Simulation summary

According to HSE06+D3, α-CF4 (C2/c) has a calculated lowest direct bandgap of 11.89 eV.